DFT results

With PBEsol, we obtain for Ni3Au4 (I4/mmm, no. 139) (uniaxial [100] strain of +2.4%, laterally clamped) a net moment of 0.14 μB per atom.